First-principles data

We ran DFT (r2SCAN) on B₃₀Ca₅Si₄ [Pmma] (species: O2) and found that its energy given off on taking up O2 is 9.16 eV per molecule and its mass that the first step takes up as O2 is 40.2 %.
We ran DFT (r2SCAN) on GaGePt₂ [Pmc2₁] (species: O2) and found that its energy given off on taking up O2 is 5.35 eV per molecule and its mass that the first step takes up as O2 is 4.5 %.
We ran DFT (r2SCAN) on AlGeNb₃Si₂Zr₂ [Pnma] (species: O2) and found that its energy given off on taking up O2 is 10.38 eV per molecule and its mass that the first step takes up as O2 is 1.2 %.
We ran DFT (r2SCAN) on Ti3VO6 [R-3] (species: O2) and found that its energy given off on taking up O2 is 8.38 eV per molecule and its mass that the first step takes up as O2 is 2.8 %.
When IrMgOsV [F4̄3m] (species: O2) is calculated with DFT (r2SCAN), the energy given off on taking up O2 is 11.24 eV per molecule and the mass that the first step takes up as O2 is 0.7 %.
When Ca₂MgPd₁₃Si₂ [P4/mmm] (species: O2) is calculated with DFT (r2SCAN), the energy given off on taking up O2 is 8.63 eV per molecule and the mass that the first step takes up as O2 is 0.9 %.
We ran DFT (r2SCAN) on NbP [P6₃/mmc] (species: O2) and found that its energy given off on taking up O2 is 6.66 eV per molecule and its mass that the first step takes up as O2 is 64.6 %.
When GeTi₂ [P6₃/mmc] (species: O2) is calculated with DFT (r2SCAN), the energy given off on taking up O2 is 11.83 eV per molecule and the mass that the first step takes up as O2 is 1.4 %.